formula & case & method & remark & d(Al_ads–Ir_surf), shortest [angstrom] & longest Al–C bond in the adsorbed species [angstrom] & d_C–H of the adsorbed species [angstrom] \\
\hline
Al(CH3)2* on Al/Ir-terminated IrAl(110) precovered with 7.8 CH3/nm² & in-plane cell area 1.02 nm² & rev-vdW-DF2 & an adsorbed state may be short-lived & 2.48 & 2.00 & 1.10 \\